[r2SCAN+rVV10] W (110), bare, HfCl4 adsorbed on a full inhibitor layer of butanal (bound by butanal → C4H7O* + ½ H2; 4.0 per nm²), 1.48 nm² cell (remark: not checked against measurements): E_ads of the molecule (negative = bound) = -0.46 eV
[HSE06-D3(BJ)//r2SCAN+rVV10] amorphous InGaZnO4 with 6.9 OH per nm², bis(ethylcyclopentadienyl)ruthenium adsorbed on a full inhibitor layer of aniline (bound by aniline + OH* → C6H6N* + H2O; 4.3 per nm²), 1.16 nm² cell (remark: not checked against measurements; one patch of a glass that a learned potential made; the slab has a lower form): E_ads of the molecule (negative = bound) = -0.82 eV
[ωB97M-V//r2SCAN+rVV10] amorphous HfO₂ surface bearing 6.7 OH groups per nm², tris(methylcyclopentadienyl)yttrium adsorbed on a full inhibitor layer of butanethiol (bound by BuSH + OH* → C4H9S* + H2O; 3.3 per nm²), 1.19 nm² cell (remark: not checked against measurements; crowded by its periodic images; one patch of a glass that a learned potential made): E_ads of the molecule (negative = bound) = -1.11 eV
[r2SCAN+rVV10] Mo (110), bare, MoO2Cl2 adsorbed on a full inhibitor layer of benzoic acid (bound by PhCOOH → C7H5O2* + ½ H2; 2.0 per nm²), 1.54 nm² cell (remark: not checked against measurements): E_ads of the molecule (negative = bound) = -2.49 eV
[r2SCAN+rVV10] Ru (101̄0), bare, HfCl4 adsorbed on a full inhibitor layer of aniline (bound by aniline → C6H6N* + ½ H2; 3.3 per nm²), less one molecule per cell,, 0.92 nm² cell (remark: not checked against measurements; r2SCAN+rVV10's magnetism here may be an artefact): E_ads of the molecule (negative = bound) = -1.72 eV
[rev-vdW-DF2//r2SCAN+rVV10] bare Cu(100), tricarbonyl(trimethylenemethane)ruthenium adsorbed on a full inhibitor layer of aniline (bound by aniline → C6H6N* + ½ H2; 3.9 per nm²), 1.01 nm² cell (remark: not checked against measurements): E_ads of the molecule (negative = bound) = -0.51 eV
[optB88-vdW//r2SCAN+rVV10] amorphous SiO2 with 4.1 OH per nm², carrying the product of O-H* + Mo(MeCp)(CO)2(NO) → O-Mo(CO)2(NO)* + MeCpH, H2 adsorbed, 1.45 nm² cell (remark: not checked against measurements; one patch of a glass that a learned potential made; the slab has a lower form): E_ads of the molecule (negative = bound) = -0.26 eV
[rev-vdW-DF2//r2SCAN+rVV10] amorphous Al₂O₃ surface bearing 7.2 OH groups per nm², MoO2Cl2 adsorbed on a full inhibitor layer of butylsilane (bound by SiH3(nBu) + H* → SiC4H11* + H2; 2.7 per nm²), 1.11 nm² cell (remark: not checked against measurements; one patch of a glass that a learned potential made; the slab has a lower form): E_ads of the molecule (negative = bound) = -0.62 eV
[optB88-vdW//r2SCAN+rVV10] bare Ir(111), tetrakis(dimethylamido)hafnium adsorbed, 1.02 nm² cell (remark: not checked against measurements): E_ads of the molecule (negative = bound) = -3.51 eV
[optB88-vdW//r2SCAN+rVV10] pristine (100) surface of TiN, bis(ethylcyclopentadienyl)ruthenium adsorbed on a full inhibitor layer of butylsilane (bound by SiH3(nBu) → SiC4H11* + ½ H2; 5.6 per nm²), 1.78 nm² cell (remark: not checked against measurements): E_ads of the molecule (negative = bound) = -0.63 eV
[r2SCAN+rVV10] amorphous MoO3 with 4.1 OH per nm² (a model of molybdenum's native oxide), MoO2Cl2 adsorbed on a full inhibitor layer of acetic acid (bound by AcOH + OH* → C2H3O2* + H2O; 4.1 per nm²), less one molecule per cell,, 1.46 nm² cell (remark: not checked against measurements; a structure isn't fully relaxed; one patch of a glass that a learned potential made; the reference layer relaxed to a lower form): E_ads of the molecule (negative = bound) = -0.66 eV
[r2SCAN+rVV10] bare (100)-oriented Ge surface reconstructed into a p(2×2) pattern of tilted dimers, (tert-butyl)phosphine adsorbed, 1.28 nm² cell: E_ads of the molecule (negative = bound) = -1.55 eV
[rev-vdW-DF2//r2SCAN+rVV10] W native oxide, modeled as a-WO₃ with 4.1 OH/nm², bis(ethylcyclopentadienyl)ruthenium adsorbed on a full inhibitor layer of 3-hexyne (bound by hexyne + H* → C6H11*; 2.7 per nm²), less one molecule per cell,, 1.46 nm² cell (remark: not checked against measurements; one patch of a glass that a learned potential made): E_ads of the molecule (negative = bound) = -0.85 eV
[HSE06-D3(BJ)//r2SCAN+rVV10] hydroxylated rutile SnO₂(110), with 4.7 terminal OH and 4.7 bridging OH per nm², tricarbonyl(trimethylenemethane)ruthenium adsorbed on a full inhibitor layer of (dimethylamino)trimethylsilane (bound by SiMe3(NMe2) + H* → SiC3H9* + C2H7N; 2.3 per nm²), 1.29 nm² cell (remark: not checked against measurements; sensitive to the slab's thickness): E_ads of the molecule (negative = bound) = -0.45 eV
[optB88-vdW//r2SCAN+rVV10] Cu2O(100) with 5.6 bridging OH per nm² (a model of copper's native oxide), carrying the product of O-H* + Ru(EtCp)(NC4H4) → O-Ru(EtCp)* + pyrrole, H2 adsorbed, 1.43 nm² cell (remark: not checked against measurements; the precursor's own reaction is doubtful): E_ads of the molecule (negative = bound) = -0.13 eV
[r2SCAN+rVV10] Si₀.₅Ge₀.₅(100) with Si–Ge dimers each carrying OH on the Si and H on the Ge, the OH alternating sides along the row, MoF6 adsorbed, 1.22 nm² cell (remark: not checked against measurements; an electron probably moves on adsorption; one random arrangement of the alloy): E_ads of the molecule (negative = bound) = -1.02 eV